Calculated properties

crystal, symmetry, theory, tuned short-range Fock exchange fraction α [%], Wannier function spread (tuning orbital) [Å²]
ordered InSe0.25S0.75, "Pmn21, #31", an optimally tuned hybrid (PBE-based), 37.4, 5.23
BaSc2Te4, "Cmcm, #63", an optimally tuned hybrid (PBE-based), 32.3, 3.65
GaAlN2, I-42d, an optimally tuned hybrid (PBE-based), 25.8, 1.37
I-Cu2WS4, I-42m, an optimally tuned hybrid (PBE-based), 21.4, 2.36